DFT results

an O vacancy in amorphous InGaZnO4 of low density (4.75 g/cm³), 168-atom sample no. 3 by r2SCAN (remark: a learned potential made the glass; not checked against measurements; the RPA puts such levels lower in energy) => CTL (+2/0) depth from the CBM, most stable site at each charge -0.04 eV